## diffusion of the Al vacancy along the (101)[010] symmetric tilt grain boundary in θ-CuAl2
RPBE results
remark: not checked against measurements; a lower structure of the clean boundary exists
barrier height for diffusive migration along [010]: 0.59 eV
barrier height for diffusive migration along [-101]: 0.59 eV
lowest activation energy for migration along the boundary minus that in the bulk: 0.08 eV
migration barrier in the easiest direction minus the bulk's, plus the segregation energy: -0.42 eV

## a 3-atom Zn cluster on bare α-Al2O3(0001), lowest form found, unreacted with the surface
rev-vdW-DF2 results
remark: the same calculation in r2SCAN+rVV10 missed its lab check; may include a change of the surface itself; the flat form isn't level
E_detach (one atom to an isolated adatom): 0.23 eV

## amorphous indium-zinc oxide (1:3 In:Zn), Zn atom (bonded to 4 O; 3.52 Å from the defect) at an O vacancy holding one H (charge +1; as H on metal; the missing O was bonded to 1 In and 3 Zn; nearest metals Zn at 1.9 Å, Zn at 2.0 Å, In at 2.3 Å, Zn at 2.4 Å and Zn at 3.1 Å)
r2SCAN results
remark: such values missed their lab check; a learned potential made the glass
QCC C_Q for Zn-67: 21.0 MHz
η_Q: 0.62

## polar orthorhombic Hf0.5Zr0.5O2 with Ti substituting for 6.25% of the cations, (001) film at -2% biaxial strain, one quasi-random Hf15Zr15Ti2O64 cell, uniform polarization reversal with oxygen crossing the cation planes, through Pbcm
r²SCAN+rVV10 results
mean anion displacement relative to the cations: 0.671 angstrom
anion effective charge Z_eff averaged over its displacement: -1.97 e

## a-In–Ga–Zn–O with cation ratio In:Ga:Zn = 3:1:2, O atom (neighbours Zn at 1.90 Å (which has 4 O), In at 2.15 Å (5 O), In at 2.17 Å (6 O), In at 2.35 Å (6 O)), defect-free, quenched sample 3, 1 eV broadening, energy scale calibrated to ZnO's measured peak
r²SCAN with half a core hole results
remark: not checked against measurements; a learned potential made the glass
O K-edge XAS peak cross-section (1st of 2 peaks): 1.32 Mb
O K-edge absorption cross section at the 2nd of 2 peaks: 0.97 Mb

## bare TiN(100), reaction Ru(tmm)(CO)3 → Ru(tmm)(CO)2* + CO* (Ru(tmm)(CO)3 = tricarbonyl(trimethylenemethane)ruthenium) at a full inhibitor layer of trichloro(propyl)silane (bound by Si(nPr)Cl3 → SiC3H7Cl2* + Cl*; 1.7 per nm²), less one molecule per cell,, 1.78 nm² cell, gas at 10 Pa
transition-state theory on optB88-vdW//r²SCAN+rVV10 results
remark: not checked against measurements; from a constrained structure, not a true saddle; its electronic state is in doubt; with estimated vibrations
E_a(from adsorbed state, 250 °C) in the Arrhenius rate law: 1.01 eV
common logarithm of the forward reaction rate coefficient (per second, from the adsorbed state) at 250 °C: 3.4
log10 of the backward rate constant (s⁻¹) at 250 °C: 5.8
log10 of forward reaction events per site per second at 250 °C, disregarding the reverse reaction: 0.9

## Be-doped rocksalt ZnO with 4.17% of the cation sites substituted, stress-free, one quasi-random Zn46Be2O48 cell
r²SCAN+rVV10 results
average Bader charge per Zn atom: 1.34 e
average Bader charge per Be atom: 1.76 e
average Bader charge per O atom: -1.35 e

## 5-layer stack of WSe2 in AbA BcB AbA BcB CaC stacking, sites lettered from the bottom, anions in capitals
rev-vdW-DF2 with spin-orbit coupling results
remark: not checked against measurements
VB edge position at K relative to E_vac on the upper side: -5.085 eV
VBM weight on layer 1 from the bottom: 0.00 %
VBM weight on layer 2 from the bottom: 0.00 %
VBM weight on layer 3 from the bottom: 0.00 %
VBM weight on layer 4 from the bottom: 1 %
VBM weight on layer 5 from the bottom: 99 %

## CH3-terminated amorphous SiO2 (4.1 Si-CH3 nm⁻²), C atom (in a molecule with no bond to the surface; bonded to 3 C) of intact adsorbed benzaldehyde, coverage 0.69 per nm²
r²SCAN ΔSCF on r²SCAN+rVV10 geometries results
remark: not checked against measurements; one small patch, and a learned potential made the glass; at best metastable, as a reacted form is lower
core-level C 1s binding-energy shift (relative to C bonded to 3 C in gaseous benzaldehyde): -1.07 eV
initial-state part of the C 1s shift (relative to C bonded to 3 C in gaseous benzaldehyde): -0.19 eV
final-state (screening) part of the C 1s shift (relative to C bonded to 3 C in gaseous benzaldehyde): -0.88 eV

## loss of neutral SnCl3 on electron ionization of gaseous SnCl3(NSi2H6) to leave a rearranged NSi2H6⁺ cation and 2 free electrons
B2GP-PLYP-D3(BJ)//ωB97X-D3(BJ) results
remark: not checked against measurements
0 K thermochemical threshold energy: 9.14 eV

## underdense amorphous InGaZnO4 of density 5.53 g/cm³, O atom (bonded to 1 In, 1 Ga and 1 Zn at 1.83 to 2.10 Å), defect-free, quenched sample 6
r²SCAN with semicore states results
remark: such values missed their lab check; a learned potential made the glass
¹⁷O NMR quadrupolar coupling parameter C_Q: 5.13 MHz

## beta-silicon nitride (P6_3/m, hexagonal), Si self-interstitial (Si_{i}), charge +3, spin 1/2, about Cs symmetry, nucleus: N with 3 Si at 1.74 Å, 3.36 Å from the atom with the most spin
HSE06 results
nitrogen-14 hyperfine interaction tensor eigenvalue closest to zero: 1.09 MHz
intermediate-magnitude principal value of the ¹⁴N hyperfine tensor: 1.10 MHz
principal ¹⁴N hyperfine coupling constant of largest magnitude: 6.48 MHz
core polarisation term of the ¹⁴N isotropic HFCC: -1.65 MHz